{"formula": "Mo at a Cu site of the [001] Σ5 (310) symmetric tilt grain boundary in θ-CuAl2", "case": "areal solute density 1/0.91 nm⁻²", "xc": "PBEsol", "remark": "not checked against measurements; a lower, rearranged form isn't counted; may depend strongly on the coverage", "solute binding energy at the most stable site relative to a substitutional site in bulk CuAl2, negative if bound [eV]": 0.03}